DFT results

We ran r2SCAN on r2SCAN+rVV10 geometries on the reaction Al-O + HBr → Al-Br + H-O of one molecule with one Al-O bond in Al₂SiO₅ (amorphous) (for one representative 1.81 Å Al–O bond, attacked Al coordinated by 4 O, leaving O by 3 Al, at 110° and 115° to the breaking bond) (remark: barely checked against measurements; a learned potential made the glass; other bonds change too; probably about 0.2 eV too low, to judge by coupled cluster on molecules; the search is unsure in glasses with a metal; the attacked bond doesn't fully break) and found that its transition-state energy relative to the gas-phase molecule and pristine glass is 3.43 eV and its Ea (from the molecule's lowest state next to the bond) is 1.20 eV.
We ran DFT-r2SCAN on antipolar orthorhombic (Pbca) Hf0.5Zr0.5O2 with Be on 3.12% of the cation sites and compensating vacancies on 1.56% of the O sites (clamped to the polar phase's (001) plane at -2% biaxial strain, in its own lowest orientation, one quasi-random Zr16Hf15BeO63 cell) (remark: not checked against measurements) and found that its pseudocubic lattice parameter, shortest axis is 4.948 Å, its second-longest pseudocubic lattice parameter is 5.156 Å and its longest pseudocubic lattice parameter is 5.265 Å.
When the band of the antisymmetric C-H stretch of CH3 bonded to N (the higher in wavenumber of 2 such; one mode per cell) at the reacting site before the step N-Hf(NH2)(NEtMe)2* + NH3 → N-Hf(NH2)2(NEtMe)* + HNEtMe (earlier: Hf(NEtMe)4 binds at N-H and loses NEtMe as HNEtMe, then NH3 replaces the grafted group's NEtMe with NH2, releasing HNEtMe) on (0001) face of beta-Si₃N₄ carrying 6.0 NH₂ sites and 6.0 NH sites per nm² (simulation cell of 1.5 nm²) is calculated with rev-vdW-DF2 (remark: such values missed their lab check in r2SCAN+rVV10), the harmonic frequency is 2988 cm⁻¹.
When a bilayer of GaSe-type GaInSe2 (Se-Ga-In-Se from the bottom) on GaSe-type GaInSe2 (Se-In-Ga-Se from the bottom) with its upper layer shifted 1/6 of the cell's long diagonal from AbbA AbbA stacking (sites lettered from the bottom, anions in capitals, AbbA BccB is at 1/3) is calculated with r2SCAN+rVV10 (remark: not checked against measurements), the energy difference ΔE from the AbbA BccB stacking order is 50.48 meV per unit cell, the vertical separation between the closest atomic planes of neighboring layers is 3.650 Å and the electrostatic potential step Δφ across the slab (vacuum above minus below) is -2.7 mV.
We ran TASK on interstitial Zn near the amorphous-SiO₂-on-amorphous-InGaZnO₄ interface (model 2) (distance to interface 1 = 0.7 Å, in a-SiO₂, CN(O) = 4 at q = +2, CN(O) = 4 at q = 0) (remark: one site in one model; includes a wider rearrangement of the stack; the same calculation in HSE06 missed its lab check) and found that its disproportionation energy U_eff for 2 D^q → D^(q+1) + D^(q−1), q = +1 is -1.17 eV.
We ran LC-ωPBE-D3(BJ)/SMD//B3LYP-D4 on the joint attack of HF and H₃O⁺ in water cleaving the Si-O bond in Si(OH)₃-OSi(CH₃)₃, a cluster representing a silylated oxide or low-k film (3 more waters included explicitly, 1 mol dm⁻³ etchant with its components already associated, proceeds associatively) (remark: this method missed its lab check; the change with temperature is unreliable) and found that its log10 of the Eyring rate constant per bond (s⁻¹) at 80 °C and 1 M preassociated etchant is 1.0.
When the (P(Si)–Ti(Si)) defect complex in 4H-SiC (4H polytype, charge 0, spin 1/2, on the quasi-cubic site of Si and the quasi-cubic site of Si, about C1 symmetry, nucleus: Si with 4 C at 1.84 to 1.89 Å, 3.09 Å from the atom with the most spin) is calculated with DFT-HSE06 (remark: the isotropic part lacks core polarization), the ²⁹Si a_iso is -24.5 MHz and the axial spin-dipolar term b of the ²⁹Si A-tensor (A∥ = a_iso + 2b) is -1.78 MHz.
When an O atom (neighbours Ga at 1.87 Å (which has 4 O), Zn at 1.95 Å (4 O), In at 2.07 Å (4 O); 3.2 Å from the defect) at an O vacancy (charge +2; the missing O was bonded to 1 In and 2 Ga; nearest metals In at 1.9 Å, Ga at 2.2 Å, Ga at 2.7 Å, Ga at 3.4 Å and Ga at 3.5 Å) in amorphous multicomponent oxide with In, Ga and Zn cations in a mole ratio of 3:2:1 (spectrum broadened by 1 eV, photon energies calibrated using the experimental ZnO peak) is calculated with LAK with a full core hole on r2SCAN geometries (remark: not checked against measurements; a learned potential made the glass; includes a lasting rearrangement of the glass), the O K-edge σ_abs at peak 1 of 2 is 1.30 Mb and the O K-edge absorption cross section at the 2nd of 2 peaks is 0.43 Mb.
When an O atom (bonded to 1 In and 2 Ga at 1.87 to 2.27 Å) in indium gallium oxide (amorphous, 3 In per 1 Ga) (pristine, quenched model 5) is calculated with HSE06 on r2SCAN geometries (remark: such values missed their lab check; a learned potential made the glass), the nuclear quadrupole coupling constant C_Q of ¹⁷O is -4.31 MHz.
We ran r2SCAN molecular dynamics on the recoil ejection of O from the surface of Pt(111), with a quarter layer of O in fcc hollows (2×2) (one trajectory with 4.428 eV imparted along the outward normal to the topmost atom, O, held to the surface by 3 O-Pt bonds, 1.07 nm² surface cell at 0 K) and found that its atomic-sphere magnetic moment of the O at t = 7.76 fs is 0.00 μ_B, its atomic-sphere magnetic moment of the O at t = 18.26 fs is 1.19 μ_B, its atomic-sphere magnetic moment of the O at t = 34.55 fs is 1.38 μ_B and its atomic-sphere magnetic moment of the O at t = 55.55 fs is 1.48 μ_B.
When Er-doped polar orthorhombic Hf₀.₅Zr₀.₅O₂ (Pca2₁) with Er on 6.25% of cation sites and charge-compensating vacancies on 1.56% of O sites ((001)-oriented film at -2% epitaxial strain, biaxial, one Hf₁₅Zr₁₅Er₂O₆₃ special quasirandom structure, uniform switching through the Pbcm phase, oxygen ions passing through the cation planes) is calculated with r2SCAN+rVV10 (remark: this method missed its lab check; real films switch at far lower fields), the Ec,int from the path's maximum slope, forward direction is 18.5 MV/cm and the Ec,int from the path's maximum slope, backward direction is 17.5 MV/cm.
When the (C(N)–O(N)) defect complex in AlN (charge -1, spin 1/2, about Cs symmetry, nucleus: N with 4 Al at 1.86 to 1.91 Å, 1.9 Å from the atom with the most spin, mean of 2 alike) is calculated with DFT-HSE06 (remark: this charge is never the stable one), the ¹⁴N Fermi contact hyperfine constant is 28.1 MHz, the axial part b of the ¹⁴N hyperfine interaction (A∥ = a_iso + 2b) is 1.80 MHz, the e²Qq/h (¹⁴N) is 0.27 MHz, the quadrupole asymmetry parameter is 0.85, the atomic spin population (Voronoi partitioning) is 0.053 electrons and the Ns↑ − Ns↓ in the atom's PAW sphere is 0.009 electrons.
When a shorted capacitor of polar (Pca21) Hf0.5Zr0.5O2 (001) on Ti-ended TiN(111) and under Au(111) (8 cation planes thick, ordered alloy, rock-salt TiN and fcc Au strained to fit the film, abrupt single-domain model, polarization counted from cubic fluorite, polarized away from the top interface) is calculated with PBEsol with a finer k-mesh on r2SCAN+rVV10 geometries (remark: the same calculation in HSE06 missed its lab check; the film became distorted at an interface), the n-type Schottky barrier with polarisation pointing away from the interface is 2.10 eV, the n-type SBH (polarization into the interface) is 0.27 eV, the hole injection barrier at the electrode from which the polarization points away is 1.96 eV and the hole barrier height for polarization directed toward the interface is 3.79 eV.
We ran DFT-r2SCAN on the (B(Be)–B(Be)) defect complex in wurtzite BeO in P6₃mc (most stable configuration of each charge state) (remark: the pair may not be bound; its two charges lie on unlike sites or axes; not checked against measurements) and found that its (0/2+) level relative to the valence band maximum is 5.21 eV, its rate of change with pressure of ET − EV for the (+2/0) level is 18 meV/GPa and its linear pressure coefficient of E_CBM − ε(+2/0) is 31 meV/GPa.
We ran HSE06 on r2SCAN geometries on interstitial Rh in amorphous SrTiO₃ (charge: 0, configurational average over supercells) (remark: not checked against measurements; a learned potential made the glass) and found that its overall barrier to travel 10 Å from the most stable position is 1.44 eV.
When the (Ga(Si)–Ga(Si)) defect complex in Si (total magnetic moment 1 μB for q = -1 and 0 μB for q = -2) is calculated with HISS (remark: the pair isn't bound at some charges; from an extrapolated curve; such barriers missed their lab check, and real ones can be far lower), the classical activation energy for hole capture at charge -2, from the CC diagram is 1.84 eV.
We ran HSE06-D3(BJ)//r2SCAN+rVV10 on the reaction O-H* + O-Ta(NMe2)4* → (O)2Ta(NMe2)3* + HNMe2 (later ligand exchange; following O-H* + Ta(NMe2)5 → O-Ta(NMe2)4* + HNMe2; the grafted Ta is bonded to one O of the surface) on hydroxylated α-Al₂O₃(0001) with 15.3 bridging OH per nm² (simulation cell of area 1.37 nm²) and found that its calculated electronic gap of the thin slab model with its surface states prior to the reaction step is 4.08 eV, its highest occupied level of the slab relative to the vacuum level before the reaction is -4.94 eV, its lowest unoccupied orbital energy of the unreacted slab on the vacuum scale is -0.86 eV, its calculated thin-slab band gap with surface states for the activated complex is 3.87 eV, its calculated band gap of the thin slab after the reaction step (surface states included, any gas-phase product removed) is 4.34 eV and its post-reaction HOMO level of the slab relative to E_vac (any gaseous by-product removed) is -5.22 eV.
When an O atom (of a hydroxyl; neighbours In at 2.08 Å (which has 5 O), In at 2.32 Å (6 O), In at 2.39 Å (6 O); H at 1.013 Å; 1.01 Å from the defect) at interstitial H (charge +1; as a hydroxyl; nearest metals Zn at 2.5 Å, In at 2.6 Å, In at 2.6 Å, In at 2.7 Å and In at 3.1 Å) in amorphous In-Zn oxide (In:Zn = 1:1) is calculated with LAK with a full core hole on r2SCAN geometries (remark: such values missed their lab check; a learned potential made the glass; includes a lasting rearrangement of the glass), the O K-edge onset energy relative to that of the same atom in the defect-free cell is 2.19 eV and the change in oxygen K-edge X-ray absorption centroid energy from that of the same atom without the defect is 1.36 eV.
When Zn at an Mo site in a-Mo₂C (sample mean, one value per site) is calculated with PBEsol on r2SCAN geometries (remark: not checked against measurements; a learned potential made the glass; sites were chosen for an easy hop of the host's atom), the E_bind to an adjacent Mo vacancy (> 0 for attraction) is 0.27 eV.
When a surface O atom (bonded to 2 H and 2 La; donating an H bond to O; 0.1 Å above the adsorbate-free surface's top heavy atom) beside reacted SiMe3Cl (split into C3H9Si (on O) and Cl (on La)) on hexagonal La₂O₃(0001) hydroxylated to 10.0 OH groups/nm² (0.83 nm⁻² coverage) is calculated with r2SCAN ΔSCF on r2SCAN+rVV10 geometries (remark: its lab check passed, but had no case like this; one of several forms of this termination; the surface is metastable, as it has a lower form; the substrate's O line converged slowly; other products may be lower), the initial-state component of the O 1s binding energy shift with respect to the substrate line is 2.62 eV.
When cubic Ta in Im3̄m (sheared along [1̄1̄1] on (123), cell otherwise free to relax) is calculated with DFT-r2SCAN, the E_strain at shear strain γ = 1.4% is 0.6 meV atom⁻¹, the E_strain at shear strain γ = 3.5% is 3.8 meV atom⁻¹, the E_strain at shear strain γ = 7% is 15.5 meV atom⁻¹, the E_strain at shear strain γ = 10.5% is 33.8 meV atom⁻¹ and the E_strain at shear strain γ = 14% is 55.8 meV atom⁻¹.
When the recoil ejection of Zn from the surface of hydroxylated wurtzite ZnO(0001), with 5.6 bridging OH per nm² (1.08 nm² slab at 0 K, Zn launched along the outward normal from 2.37 Å below the top atom, 4 bonds to substrate O) is calculated with RPBE on r2SCAN geometries (remark: not checked against measurements), the unrelaxed binding energy of Zn (cost of removal as a neutral atom, all atoms fixed) is 5.80 eV.
We ran HSE06 (partly with r2SCAN force constants) + T-matrix and Boltzmann transport on Ce(Zn) in rhombohedral ZnInGaO₄ in R3m (ordered approximant, net defect charge +2 e, 1×10²⁶ defects/m³, e-ph scattering omitted) (remark: the same calculation in r2SCAN missed its lab check on dopants that give free carriers; the defect's scattering is probably a little low; the real, disordered material conducts heat much less well) and found that its avg. phonon-defect relaxation rate 1/τ_def (f = 0.5 THz) is 0.18 ns⁻¹, its avg. phonon-defect relaxation rate 1/τ_def (f = 1 THz) is 3.8 ns⁻¹, its avg. phonon-defect relaxation rate 1/τ_def (f = 1.5 THz) is 62 ns⁻¹, its avg. phonon-defect relaxation rate 1/τ_def (f = 2 THz) is 210 ns⁻¹, its avg. phonon-defect relaxation rate 1/τ_def (f = 3 THz) is 82 ns⁻¹ and its avg. phonon-defect relaxation rate 1/τ_def (f = 4 THz) is 69 ns⁻¹.
When interstitial O atom in the vicinity of the a-Al₂O₃/a-InGaZnO₄ interface (0.5 Å from interface 2 on the a-InGaZnO₄ side, q = +2: 1 O + 1 Zn neighbours, q = -2: 1 Al + 2 In + 1 Zn neighbours) is calculated with DFT-HSE06 (remark: one site in one model; includes a wider rearrangement of the stack; not converged with the cell's size; its depth differs with its charge; this method missed its lab check), the E(+1/-2) − EV, with EV of amorphous InGaZnO₄ is 1.55 eV, the (+1/-2) charge transition level below the CBM of amorphous InGaZnO₄ is 1.07 eV, the E(+1/-2) − EV, with EV of amorphous Al₂O₃ is 1.43 eV and the (+1/-2) charge transition level below the CBM of amorphous Al₂O₃ is 4.01 eV.